DFT results

Task: estimate the PBE result for MnFeV$_{2}$O$_{7}$ in C2, No. 5.
Answer: net magnetic moment μ 0.82 Bohr magnetons per atom

Task: estimate the rev-vdW-DF2 result for WMo$_{3}$Se$_{5}$Te$_{3}$ in P3m1, No. 156 (under 4 GPa).
Answer: V/N 20.7 Å3/atom

Task: estimate the PBE+D3 result for zinc-blende BP in F-43m (-3% uniaxial strain along [110]) (remark: doubtful).
Answer: strain energy 13.26 meV atom⁻¹ and uniaxial normal stress (compression negative) -12.54 GPa

Task: estimate the PBE result for HfTiV2O8 in P2 (+1.6% biaxial strain in the (001) plane, other dimensions held).
Answer: net magnetic moment μ 0.17 Bohr magnetons per atom